Computed values

Calculations on L10 TaIr with r2SCAN+SOC yield a density of states within about 0.4 eV of the Fermi level of 0.746 states/eV per atom.

With HSE12s, we obtain for the neutral Ir vacancy (V_{Ir}) in SrCaIr₂Si₂ (P4mm) (24 atoms per supercell) a density of states within about 0.4 eV of the Fermi level of 0.426 states/eV per atom.

Calculations on IrCo₂Ni₃Si₆ (Pmm2) with r2SCAN+rVV10 yield a density of states within about 0.4 eV of the Fermi level of 0.266 states/eV per atom, a spin polarisation near the Fermi level of -21.75 % and a largest spin moment on one atom of 0.630 μB.

With LAK, we obtain for a neutral Sc vacancy in LaSc2NO2 (P-3m1) (24-atom cell) a density of states within about 0.4 eV of the Fermi level of 0.189 states/eV per atom.

With r2SCAN-L, we obtain for UNi₄Zn (F-43m) (remark: doubtful: the average over energy may be far from the value at the Fermi level itself, and can even change the other way) a density of states within about 0.4 eV of the Fermi level of 1.438 states/eV per atom.

Calculations on Ca replacing Ru (Ca_{Ru}) in pyrite-type ruthenium dioxide (on 1 of 8 sublattice sites) with r2SCAN+D3(BJ)-ATM yield a density of states within about 0.4 eV of the Fermi level of 0.585 states/eV per atom.

With mBEEF, we obtain for Se substituting for P in InAl3N3P (P3m1) (1 in 4) a density of states within about 0.4 eV of the Fermi level of 0.059 states/eV per atom.

Calculations on P replacing N (P_{N}) (next to 6 Ti) in Ti₄NbCN₄ (R-3m) (dopant: P, 25%) with DFT-PBEsol yield a density of states within about 0.4 eV of the Fermi level of 0.436 states/eV per atom.

With optB88-vdW, we obtain for La₃Pd₂CuAl₃ (P31m) a density of states within about 0.4 eV of the Fermi level of 0.544 states/eV per atom.

Calculations on a neutral H interstitial in Mg3Pd2Ag3 (P-62m) (24-atom cell) with DFT-HSE06 yield a density of states within about 0.4 eV of the Fermi level of 0.271 states/eV per atom.

With DFT-PBEsol, we obtain for the neutral Sn vacancy (V_{Sn}) in AuCu₄Sn (F-43m) (24 atoms per supercell) a density of states within about 0.4 eV of the Fermi level of 0.360 states/eV per atom.

With DFT-PBEsol, we obtain for a neutral Hf vacancy (site 3 of 3) in Hf10Ga6C (P-31m) (34-atom cell) a density of states within about 0.4 eV of the Fermi level of 0.731 states/eV per atom.

Calculations on I replacing Te (I_{Te}) in Nb₅Te (C2/m) (on 1 of 4 sublattice sites) with DFT-HSE06 yield a density of states within about 0.4 eV of the Fermi level of 0.533 states/eV per atom.

Calculations on Ca₂Pt₄AuSn₃ (C222) with DFT-r2SCAN yield a density of states within about 0.4 eV of the Fermi level of 0.411 states/eV per atom.

With DFT-r2SCAN, we obtain for HfNbIn (I4mm) a density of states within about 0.4 eV of the Fermi level of 0.928 states/eV per atom.

With DFT-r2SCAN, we obtain for Cd replacing In (Cd_{In}) in Sc₂InSe (P6₃/mmc) (on 1 of 8 sublattice sites) a density of states within about 0.4 eV of the Fermi level of 0.575 states/eV per atom.

Calculations on ScFeGa₃ (Pm-3m) with r2SCAN+rVV10 yield a density of states within about 0.4 eV of the Fermi level of 0.457 states/eV per atom, a spin polarisation near the Fermi level of -21.09 % and a largest spin moment on one atom of 1.201 μB.

Calculations on Te replacing Se (Te_{Se}) (3-fold site) in Co₄InSe₈ (I-4m2) (on 1 of 16 sublattice sites) with DFT (LDA) yield a density of states within about 0.4 eV of the Fermi level of 0.708 states/eV per atom.

Calculations on Mg replacing Mo (Mg_{Mo}) (10-fold site) in MoAl₄ (Cm) (on 1 of 6 sublattice sites) with MS-B86bl yield a density of states within about 0.4 eV of the Fermi level of 0.297 states/eV per atom.

Calculations on Y5MoWS12 (C2) with MVS (remark: doubtful: a missing or small moment may come from starting with too little spin, or none) yield a density of states within about 0.4 eV of the Fermi level of 0.153 states/eV per atom.

With DFT-PBEsol, we obtain for Cd replacing Ru (Cd_{Ru}) (site 2 of 2) in Ru₂Si (Pnma) (on 1 of 16 sublattice sites) a density of states within about 0.4 eV of the Fermi level of 0.755 states/eV per atom.

Calculations on BaZn₂Ga₆ (P4/mmm) with DFT-r2SCAN (remark: doubtful) yield a density of states within about 0.4 eV of the Fermi level of 0.326 states/eV per atom.

Calculations on LaZnIn (P6₃mc) with DFT-r2SCAN yield a density of states within about 0.4 eV of the Fermi level of 0.252 states/eV per atom.

With DFT-r2SCAN, we obtain for Ga replacing Si (Ga_{Si}) (4-fold site) in PuIr₂Si₂ (P4/nmm) (dopant: Ga, 12.5%) (remark: not the ground state) a density of states within about 0.4 eV of the Fermi level of 0.871 states/eV per atom, a spin polarisation near the Fermi level of 46.26 %, a net spin moment of the cell of 20.28 μB and a largest spin moment on one atom of 4.930 μB.